Task: estimate the r²SCAN result for PdF₃ (R-3c, rhombohedral) (remark: has imaginary modes; may be too low, without LO-TO splitting).
Answer: upper limit of the phonon spectrum 526 1/cm

Task: estimate the r²SCAN result for CuGaO2 (Pna21).
Answer: longitudinal e_max 1.36 C/m2, magnitude of the hydrostatic piezoelectric strain constant 24.3 pC/N, largest squared thickness coupling factor 14.7 %, maximum e_31,f 1.05 C/m2 and largest energy harvesting figure of merit e_31,f²/ε 7.8 GPa

Q: What does r²SCAN give for chalcopyrite CdSiP₂?
A: The longitudinal e_max is 0.14 C/m2, the highest longitudinal piezoelectric charge constant d is 1.2 pC/N, the largest piezoelectric shear constant d is 3.2 pC/N, the magnitude of the hydrostatic piezoelectric strain constant is 0.0 pC/N, the largest longitudinal piezoelectric voltage constant is 10.8 mV m/N and the largest squared thickness coupling factor is 0.1 %.

Q: What does r2SCAN+U give for CrGaF₆ (R-3, rhombohedral)?
A: The isochoric specific heat capacity (298 K) is 0.676 J g⁻¹ K⁻¹.